First-principles data

Compound, System, Theory, Remark, Result
Ca substituting for Pb at the head-to-tail 90° (101) domain wall in tetragonal PbTiO₃, "net defect charge 0, site x = 0, y = 0, z = 0 in the nonpolar parent's cell, 89 Å² of domain boundary per defect", r2SCAN+rVV10, not checked against measurements; a lower bound, "maximum cumulative energy rise as the domain wall passes the defect, easier direction 0.133 eV; overall DW propagation barrier across the defect site (harder direction) 0.135 eV; clean-wall barrier for an equal wall area 0.043 eV"
Y_Zr–V_O complex at the 180° (010) domain wall in orthorhombic Pca2_1 ZrO₂, "same tetragonal distortion in both domains, no polar-layer offset, q = +1, complex at nonpolar parent coordinates (0, 0, 0) and (-0.25, -0.25, 0.25), 3-coordinate O site, 54 Å² of DW per complex, DW motion without O leaving its cation tetrahedron", PBEsol on r2SCAN+rVV10 geometries, "not checked against measurements; the wall slides freely from some places; only estimated from the clean wall's barrier; uncorrected for its images' field, which can attract the wall", "maximum cumulative energy rise as the domain wall passes the defect, easier direction 1.104 eV; overall DW propagation barrier across the defect site (harder direction) 1.138 eV"
La-on-Hf substitutional defect at a head-to-tail 90° domain wall parallel to (011) in polar o-phase (Pca21) HfO₂, "(a,c,b) twin with b and c interchanged, q = -1, defect site (0.5, 0.5, 0) in the nonpolar reference cell, 1 defect per 74 Å² of DW, DW migration with each O staying inside its cation tetrahedron", HSE06 on r2SCAN+rVV10 geometries, "not checked against measurements; the periodic cell distorts the wall's potential step; the wall slides freely from some places; uncorrected for its images' field, which can attract the wall", "maximum cumulative energy rise as the domain wall passes the defect, easier direction 0.435 eV; overall DW propagation barrier across the defect site (harder direction) 0.506 eV"
La_Hf–V_O complex at the 180° (110) domain wall in orthorhombic Pca2_1 Hf₀.₅Zr₀.₅O₂, "with the tetragonal pattern reversed and the polar layers in register, cations ordered in planes that alternate along c, charge +1, defect at (0, 0, 0) and (0.25, -0.25, 0.25) of the non-polar parent's cell, 3-fold O site, one defect per 74 Å² of wall, wall moving with oxygen crossing the cation plane", r2SCAN+rVV10, "not checked against measurements; the defect changes its form as the wall passes; a layer can be half reversed, so the wall's places are only nominal; depends on the cell's width; a well on the path isn't counted; uncorrected for its images' field, which can attract the wall", "maximum cumulative energy rise as the domain wall passes the defect, easier direction 1.306 eV; overall DW propagation barrier across the defect site (harder direction) 1.306 eV"
vacant O site at the 180° domain wall lying in the (100) plane of the polar o-phase (Pca2₁) of ZrO₂, "DW type: tetragonal pattern conserved with no polar-layer offset, charge: +2, defect position in nonpolar parent cell: (0.25, 0.75, 0.25), site: 3-fold O, DW area per defect: 51 Å², DW motion: O stays in its cation tetrahedron", r2SCAN+rVV10, "not checked against measurements; the defect changes its form as the wall passes; a layer can be half reversed, so the wall's places are only nominal; the wall slides freely from some places; the fixed cell favours places midway through a step; depends on the cell's width; uncorrected for its images' field, which can attract the wall", "maximum cumulative energy rise as the domain wall passes the defect, easier direction 0.774 eV; overall DW propagation barrier across the defect site (harder direction) 0.782 eV"
complex of one gallium vacancy and one oxygen atom substituting for nitrogen at the (21-30)-oriented 180° domain wall of wurtzite GaN, "IDB* domain wall, kink-to-kink distance 2½ cells, step carried by the kinks already present, charge -2, two-site defect at (0.333, 0.667, 0) and (-0.333, 0.333, 0) of the nonpolar parent unit cell, planar defect density of 1 per 87 Å² of wall", PBEsol on r2SCAN+rVV10 geometries, "not checked against measurements; uncorrected for its images' field, which can attract the wall", "maximum cumulative energy rise as the domain wall passes the defect, easier direction 1.716 eV; overall DW propagation barrier across the defect site (harder direction) 1.836 eV"
vacant O site at the 180° domain wall lying in the (100) plane of the polar o-phase (Pca2₁) of Hf₀.₅Zr₀.₅O₂, "with the tetragonal pattern reversed and the polar layers in register, cations ordered in planes that alternate along c, charge +2, defect at (0.25, 0.25, 0.25) of the non-polar parent's cell, 4-fold O site, one defect per 51 Å² of wall, wall moving with oxygen crossing the cation plane", PBEsol on r2SCAN+rVV10 geometries, "not checked against measurements; the wall slides freely from some places; a well on the path isn't counted; uncorrected for its images' field, which can attract the wall", "maximum cumulative energy rise as the domain wall passes the defect, easier direction 0.429 eV; overall DW propagation barrier across the defect site (harder direction) 0.492 eV"
Mg in place of Al paired with Hf in place of Al at the 180° domain wall on (10-10) in wurtzite AlN, "the zigzag inversion boundary IDB*, charge 0, defect at (0.333, 0.667, 0) and (-0.667, -0.333, 0) of the non-polar parent's cell, one defect per 93 Å² of wall, wall moving held flat", HSE06 on r2SCAN+rVV10 geometries, not checked against measurements, "maximum cumulative energy rise as the domain wall passes the defect, easier direction 3.217 eV; overall DW propagation barrier across the defect site (harder direction) 3.286 eV; clean-wall barrier for an equal wall area 3.071 eV"
substitutional nitrogen at the O site in the 180° polarization domain wall lying on (010) in Pca2_1 Hf₀.₅Zr₀.₅O₂, "cations ordered in alternating (001) layers, wall conserving the tetragonal pattern and polar-layer registry, q = -1 defect on a 3-coordinate O site, (0.25, 0.75, 0.25) in the paraelectric parent cell, one per 53 Å² of wall, switching path with O inside its cation tetrahedron throughout", r2SCAN+rVV10, "not checked against measurements; the wall slides freely from some places; uncorrected for its images' field, which can attract the wall", "maximum cumulative energy rise as the domain wall passes the defect, easier direction 0.393 eV; overall DW propagation barrier across the defect site (harder direction) 0.409 eV"
Al in place of Hf paired with a vacancy of O at the 180° domain wall on (100) in polar orthorhombic (Pca21) Hf0.5Zr0.5O2, "with the tetragonal pattern kept and the polar layers in register, cations ordered in planes that alternate along c, charge +1, defect at (0, 0, 0) and (0.25, -0.25, -0.25) of the non-polar parent's cell, 3-fold O site, one defect per 51 Å² of wall, wall moving with oxygen staying in its cation tetrahedron", LDA on r2SCAN+rVV10 geometries, "not checked against measurements; the wall slides freely from some places; the fixed cell favours places midway through a step; depends on the cell's width; uncorrected for its images' field, which can attract the wall", "maximum cumulative energy rise as the domain wall passes the defect, easier direction 0.767 eV; overall DW propagation barrier across the defect site (harder direction) 1.099 eV"
B in place of Al paired with O in place of N at the 180° domain wall on (11-20) in wurtzite AlN, "the armchair inversion boundary, charge +1, defect at (0.333, 0.667, 0) and (-0.333, 0.333, 0) of the non-polar parent's cell, one defect per 107 Å² of wall, wall moving held flat", LDA on r2SCAN+rVV10 geometries, "not checked against measurements; uncorrected for its images' field, which can attract the wall", "maximum cumulative energy rise as the domain wall passes the defect, easier direction 2.664 eV; overall DW propagation barrier across the defect site (harder direction) 2.900 eV"
substitutional gadolinium at the Hf site in the 180° polarization domain wall lying on (010) in Pca2_1 Hf₀.₅Zr₀.₅O₂, "wall propagation with O ions staying in their original cation tetrahedra, tetragonal pattern conserved, in-register polar layers, layer-by-layer cation alternation along the c axis, defect in charge state -1 at (0, 0, 0) of the nonpolar parent phase's cell, 1 defect per 53 Å² of domain wall", r2SCAN+rVV10, "not checked against measurements; uncorrected for its images' field, which can attract the wall", "maximum cumulative energy rise as the domain wall passes the defect, easier direction 0.337 eV; overall DW propagation barrier across the defect site (harder direction) 0.483 eV"
Y_Hf–V_O complex at the 180° (100) domain wall in orthorhombic Pca2_1 HfO₂, "same tetragonal distortion in both domains, no polar-layer offset, q = +1, complex at nonpolar parent coordinates (0, 0, 0) and (0.25, -0.25, -0.25), 3-coordinate O site, 51 Å² of DW per complex, DW motion without O leaving its cation tetrahedron", r2SCAN on r2SCAN+rVV10 geometries, "not checked against measurements; the wall slides freely from some places; the fixed cell favours places midway through a step; depends on the cell's width; uncorrected for its images' field, which can attract the wall", "maximum cumulative energy rise as the domain wall passes the defect, easier direction 0.741 eV; overall DW propagation barrier across the defect site (harder direction) 0.988 eV"
B in place of Al paired with Sc in place of Al at the 180° domain wall on (10-10) in wurtzite AlN, "the zigzag inversion boundary IDB*, charge 0, defect at (0.333, 0.667, 0) and (-0.333, 0.333, -0.5) of the non-polar parent's cell, one defect per 93 Å² of wall, wall moving held flat", r2SCAN on r2SCAN+rVV10 geometries, not checked against measurements, "maximum cumulative energy rise as the domain wall passes the defect, easier direction 3.243 eV; overall DW propagation barrier across the defect site (harder direction) 3.390 eV; clean-wall barrier for an equal wall area 3.110 eV"
substitutional titanium at the Hf site in the 180° polarization domain wall lying on (100) in Pca2_1 Hf₀.₅Zr₀.₅O₂, "with the tetragonal pattern reversed and the polar layers in register, cations ordered in planes that alternate along c, charge 0, defect at (0, 0, 0) of the non-polar parent's cell, one defect per 51 Å² of wall, wall moving with oxygen crossing the cation plane", r2SCAN on r2SCAN+rVV10 geometries, not checked against measurements; the wall slides freely from some places, "maximum cumulative energy rise as the domain wall passes the defect, easier direction 0.235 eV; overall DW propagation barrier across the defect site (harder direction) 0.261 eV"
substitutional yttrium at the Hf site in the 180° polarization domain wall lying on (110) in Pca2_1 Hf₀.₅Zr₀.₅O₂, "with the tetragonal pattern reversed and the polar layers in register, cations ordered in planes that alternate along c, charge -1, defect at (0, 0, 0) of the non-polar parent's cell, one defect per 74 Å² of wall, wall moving with oxygen crossing the cation plane", PBEsol on r2SCAN+rVV10 geometries, "not checked against measurements; depends on the cell's width; uncorrected for its images' field, which can attract the wall", "maximum cumulative energy rise as the domain wall passes the defect, easier direction 0.314 eV; overall DW propagation barrier across the defect site (harder direction) 0.353 eV"
La in place of Zr at the 180° domain wall on (100) in polar orthorhombic (Pca21) ZrO2, "with the tetragonal pattern kept and the polar layers in register, charge -1, defect at (0, 0, 0) of the non-polar parent's cell, one defect per 51 Å² of wall, wall moving with oxygen staying in its cation tetrahedron", PBEsol on r2SCAN+rVV10 geometries, "not checked against measurements; the wall slides freely from some places; the fixed cell favours places midway through a step; depends on the cell's width; uncorrected for its images' field, which can attract the wall", "maximum cumulative energy rise as the domain wall passes the defect, easier direction 0.340 eV; overall DW propagation barrier across the defect site (harder direction) 0.347 eV"
Si in place of Hf at the 180° domain wall on (010) in polar orthorhombic (Pca21) Hf0.5Zr0.5O2, "with the tetragonal pattern kept and the polar layers in register, cations ordered in planes that alternate along c, at +1% biaxial strain across the polar axis, charge 0, defect at (0, 0, 0) of the non-polar parent's cell, one defect per 53 Å² of wall, wall moving with oxygen staying in its cation tetrahedron", LDA on r2SCAN+rVV10 geometries, not checked against measurements; the defect partly reverses its neighbours; the wall slides freely from some places, "maximum cumulative energy rise as the domain wall passes the defect, easier direction 1.065 eV; overall DW propagation barrier across the defect site (harder direction) 1.065 eV"
paired Sc_Ga substituents at the 180° DW on (10-10) in wz-GaN, "IDB*-type inversion domain wall (zigzag), defect in the 0 charge state at (0.333, 0.667, 0) and (-0.333, 0.333, -0.5) of the non-polar reference cell, areal defect density 1/99 Å⁻², flat-wall migration", LDA on r2SCAN+rVV10 geometries, not checked against measurements, "maximum cumulative energy rise as the domain wall passes the defect, easier direction 3.716 eV; overall DW propagation barrier across the defect site (harder direction) 3.743 eV; clean-wall barrier for an equal wall area 3.459 eV"
Sc_Al–V_N pair at the 180° (11-20) DW in wurtzite-phase AlN, "migration of an armchair inversion boundary held planar, one defect pair per 107 Å² of wall, overall charge +1, nonpolar parent-cell positions (0.333, 0.667, 0) and (-0.333, 0.333, 0)", HSE06 on r2SCAN+rVV10 geometries, "not checked against measurements; uncorrected for its images' field, which can attract the wall", "maximum cumulative energy rise as the domain wall passes the defect, easier direction 2.304 eV; overall DW propagation barrier across the defect site (harder direction) 2.343 eV"
Fe in place of Ti paired with a vacancy of O at the head-to-tail 90° domain wall on (101) in tetragonal PbTiO3, "charge +1, defect at (0.5, 0.5, 0.5) and (0.5, 0, 0.5) of the non-polar parent's cell, one defect per 89 Å² of wall", r2SCAN on r2SCAN+rVV10 geometries, "not checked against measurements; the periodic cell distorts the wall's potential step; uncorrected for its images' field, which can attract the wall; a lower bound", "maximum cumulative energy rise as the domain wall passes the defect, easier direction 0.332 eV; overall DW propagation barrier across the defect site (harder direction) 0.391 eV"
substitutional strontium at the Hf site in the 180° polarization domain wall lying on (010) in Pca2_1 Hf₀.₅Zr₀.₅O₂, "wall propagation with O ions staying in their original cation tetrahedra, tetragonal pattern conserved, in-register polar layers, layer-by-layer cation alternation along the c axis, defect in charge state -2 at (0, 0, 0) of the nonpolar parent phase's cell, 1 defect per 53 Å² of domain wall", HSE06 on r2SCAN+rVV10 geometries, "not checked against measurements; the wall slides freely from some places; uncorrected for its images' field, which can attract the wall", "maximum cumulative energy rise as the domain wall passes the defect, easier direction 0.340 eV; overall DW propagation barrier across the defect site (harder direction) 0.343 eV"
substitutional magnesium at the Hf site in the 180° polarization domain wall lying on (010) in Pca2_1 Hf₀.₅Zr₀.₅O₂, "wall propagation with O ions staying in their original cation tetrahedra, tetragonal pattern conserved, in-register polar layers, layer-by-layer cation alternation along the c axis, defect in charge state -2 at (0, 0, 0) of the nonpolar parent phase's cell, 1 defect per 53 Å² of domain wall", PBEsol on r2SCAN+rVV10 geometries, "not checked against measurements; the wall slides freely from some places; uncorrected for its images' field, which can attract the wall", "maximum cumulative energy rise as the domain wall passes the defect, easier direction 0.370 eV; overall DW propagation barrier across the defect site (harder direction) 0.375 eV"
Al in place of Hf at the 180° domain wall on (100) in polar orthorhombic (Pca21) HfO2, "with the tetragonal pattern kept and the polar layers in register, charge -1, defect at (0.5, 0, 0.5) of the non-polar parent's cell, one defect per 51 Å² of wall, wall moving with oxygen staying in its cation tetrahedron", r2SCAN on r2SCAN+rVV10 geometries, "not checked against measurements; the wall slides freely from some places; the fixed cell favours places midway through a step; depends on the cell's width; uncorrected for its images' field, which can attract the wall", "maximum cumulative energy rise as the domain wall passes the defect, easier direction 0.812 eV; overall DW propagation barrier across the defect site (harder direction) 0.816 eV"
Si-on-Hf substitutional defect at a head-to-tail 90° domain wall parallel to (011) in polar o-phase (Pca21) HfO₂, "(a,c,b) twin with b and c interchanged, q = 0, defect site (0.5, 0.5, 0) in the nonpolar reference cell, 1 defect per 74 Å² of DW, DW migration with each O staying inside its cation tetrahedron", LDA on r2SCAN+rVV10 geometries, not checked against measurements; the wall slides freely from some places; only estimated from the clean wall's barrier, "maximum cumulative energy rise as the domain wall passes the defect, easier direction 0.797 eV; overall DW propagation barrier across the defect site (harder direction) 0.826 eV"
paired Mg_Zn substituents at the 180° DW on (21-30) in wz-ZnO, "IDB* domain wall, kink-to-kink distance 2½ cells, step carried by the kinks already present, charge 0, two-site defect at (0.333, 0.667, 0) and (-0.333, 0.333, -0.5) of the nonpolar parent unit cell, planar defect density of 1 per 89 Å² of wall", r2SCAN on r2SCAN+rVV10 geometries, not checked against measurements, "maximum cumulative energy rise as the domain wall passes the defect, easier direction 0.511 eV; overall DW propagation barrier across the defect site (harder direction) 0.511 eV; clean-wall barrier for an equal wall area 0.486 eV"
Sn substituting for Ti at the head-to-tail 90° (101) domain wall in tetragonal PbTiO₃, "net defect charge 0, site x = 0.5, y = 0.5, z = 0.5 in the nonpolar parent's cell, 89 Å² of domain boundary per defect", r2SCAN+rVV10, not checked against measurements; a lower bound, "maximum cumulative energy rise as the domain wall passes the defect, easier direction 0.195 eV; overall DW propagation barrier across the defect site (harder direction) 0.195 eV; clean-wall barrier for an equal wall area 0.043 eV"
Mn_Ti–V_O pair at a (100)-oriented 180° domain wall of tetragonal PbTiO₃, "SrTiO₃-clamped a and b, pair at (0.5, 0.5, 0.5) and (0.5, 0.5, 0) of nonpolar parent cell, total charge 0, DW area 65 Å²/pair, moving DW kept flat", LDA on r2SCAN+rVV10 geometries, not checked against measurements; the defect partly reverses its neighbours; the wall slides freely from some places; may not be converged with the cell's length, "maximum cumulative energy rise as the domain wall passes the defect, easier direction 0.505 eV; overall DW propagation barrier across the defect site (harder direction) 0.691 eV"
Mg substituting for Al paired with O substituting for N at the 180° domain wall on (10-10) in wurtzite AlN, "IDB*-type inversion domain wall (zigzag), defect in the 0 charge state at (0.333, 0.667, 0) and (-0.333, 0.333, 0) of the non-polar reference cell, areal defect density 1/93 Å⁻², flat-wall migration", r2SCAN on r2SCAN+rVV10 geometries, not checked against measurements, "maximum cumulative energy rise as the domain wall passes the defect, easier direction 3.314 eV; overall DW propagation barrier across the defect site (harder direction) 3.348 eV; clean-wall barrier for an equal wall area 3.110 eV"
Al_Zr–V_O complex at the 180° (100) domain wall in orthorhombic Pca2_1 ZrO₂, "same tetragonal distortion in both domains, no polar-layer offset, q = +1, complex at nonpolar parent coordinates (0, 0, 0) and (0.25, -0.25, 0.25), 3-coordinate O site, 51 Å² of DW per complex, DW motion without O leaving its cation tetrahedron", LDA on r2SCAN+rVV10 geometries, "not checked against measurements; the defect partly reverses its neighbours; the wall slides freely from some places; the fixed cell favours places midway through a step; depends on the cell's width; only estimated from the clean wall's barrier; uncorrected for its images' field, which can attract the wall", "maximum cumulative energy rise as the domain wall passes the defect, easier direction 0.429 eV; overall DW propagation barrier across the defect site (harder direction) 0.744 eV"
vacant O site at the 180° domain wall lying in the (010) plane of the polar o-phase (Pca2₁) of HfO₂, "DW type: tetragonal pattern conserved with no polar-layer offset, charge: +2, defect position in nonpolar parent cell: (0.25, 0.75, 0.25), site: 3-fold O, DW area per defect: 53 Å², DW motion: O stays in its cation tetrahedron", HSE06 on r2SCAN+rVV10 geometries, "not checked against measurements; the wall slides freely from some places; uncorrected for its images' field, which can attract the wall", "maximum cumulative energy rise as the domain wall passes the defect, easier direction 0.770 eV; overall DW propagation barrier across the defect site (harder direction) 0.789 eV"